{"compound": "Ba2Ca3Ag2", "space_group": "C2/m", "method": "rev-vdW-DF2", "remark": "doubtful: it relaxed to a cell whose proportions differ from the given one's by over 8%", "incompressibility [GPa]": 20}
{"compound": "Pt2S10Sn3", "space_group": "C2/m, monoclinic", "system": "As_S defect (site 1 of 5), 1 in 30", "method": "HSE06+D3(BJ)", "computed maximum gap around the Fermi energy [eV]": 1.068, "computed energy gap between occupied and unoccupied states [eV]": 0.453, "total spin moment per cell [μ_B]": 1, "maximum local spin moment [μ_B]": 0.360}
{"compound": "K2S4SrZn2", "space_group": "C2/m, monoclinic", "system": "(010)-oriented surface, 4.0 Å film", "method": "DFT-PBEsol", "ionization potential [eV]": 4.6}
{"compound": "Ge4Ta3Zr2", "space_group": "P21/c, monoclinic", "method": "DFT-r2SCAN", "atomic volume [Å^3/atom]": 17}
{"compound": "Ba3Ga2Pt7", "space_group": "C2/m, monoclinic", "system": "(100)-oriented surface, 9.2 Å film", "method": "DFT-HSE06", "remark": "doubtful: it includes the strain energy of another functional's geometry", "γ_surf [J/m^2]": 1.0}
{"compound": "K3NaSn2Zn2", "space_group": "Pm, monoclinic", "system": "V_Na (q = 0) defect, 32-atom cell", "method": "B3LYP", "remark": "doubtful: the k-mesh, or the interpolation on it, may be too coarse", "computed maximum gap around the Fermi energy [eV]": 0.447, "computed energy gap between occupied and unoccupied states [eV]": 0.447, "total spin moment per cell [μ_B]": 1}
{"compound": "Al4AsP3", "space_group": "P3m1, trigonal", "system": "(11-20)-oriented surface, 5.8 Å film", "method": "GW (G₀W₀@PBEsol)", "computed E_g (direct) [eV]": 2.510}
{"compound": "InNi4Pd", "space_group": "F-43m, cubic", "system": "Cu_Ni defect, 25% Cu", "method": "DFT (LDA)", "electronic DOS in a window of about ±0.4 eV centered on the Fermi energy [states/eV per atom]": 1.020}
{"compound": "Ag2BaGeS4", "space_group": "I222, orthorhombic", "system": "(001)-oriented surface, 15.9 Å film", "method": "DFT-r2SCAN", "γ_surf [J/m^2]": 0.4}
{"compound": "C4Ge7Si", "space_group": "P3m1, trigonal", "system": "Ge_C (q = 0) defect (site 1 of 4), 36-atom cell", "method": "DFT-r2SCAN", "electronic DOS in a window of about ±0.4 eV centered on the Fermi energy [states/eV per atom]": 0.164}
{"compound": "Al2As2GaSb", "space_group": "Imm2, orthorhombic", "system": "Al_Sb (q = 0) defect, 30-atom cell, from the pure elements", "method": "DFT-r2SCAN", "energy of formation [eV]": 2.6}
{"compound": "CNO2Sc4", "space_group": "I4/mmm, tetragonal", "method": "DFT-HSE06", "remark": "doubtful: it includes the strain energy of another functional's geometry", "formation enthalpy [eV per atom]": -2.4}